DFT results

(110) RhInSn surface in F4̄3m by learned potential, on a structure that it relaxed and DFT didn't => adsorption energy of CO predicted by a machine-learned interatomic potential on its own optimized structure, with no DFT optimization -1.22 eV